Calculated properties

Within r2SCAN, a Ga atom (bonded to 5 O; 2.63 Å from the defect) at an O vacancy holding one H (charge +1; as H on metal; the missing O was bonded to 2 In and 2 Ga; nearest metals Ga at 1.6 Å, In at 2.2 Å, In at 2.3 Å, Ga at 2.6 Å and Ga at 3.6 Å) in a-InGaO (In:Ga = 1:1) (remark: such values missed their lab check; a learned potential made the glass) is found to have a quadrupole coupling C_Q of ⁷¹Ga of 22.9 MHz and a field-gradient asymmetry η of 0.87.
Within HSE06 on r2SCAN geometries, a Ga atom (bonded to 4 O; 2.27 Å from the defect) at interstitial H (charge -1; as a hydroxyl; nearest metals Ga at 2.3 Å, Zn at 2.4 Å, In at 3.0 Å, Ga at 3.1 Å and In at 3.1 Å) in amorphous indium gallium zinc oxide with an atomic ratio of In:Ga:Zn = 1:1:2 (remark: such values missed their lab check; a learned potential made the glass; it may ionize in a larger cell; metals trap two of the electrons, and in HSE06 such forms are almost never as stable as charge +1) is found to have a quadrupole coupling C_Q of ⁷¹Ga of 15.8 MHz.